First-principles data

monoclinic Fe$_3$Te$_4$ (space group C2/m, no. 12) / WC (remark: not the ground state) / magnetization M: 0.51 μB/atom